DFT results

With r2SCAN, we obtain for δ-molybdenum mononitride (space group P63mc) a net magnetic moment μ of 0.00 μB per atom. With HSE06, we obtain for monoclinic Cu2B2TeSe3 (space group C2) a net magnetic moment μ of 0.00 μB per atom.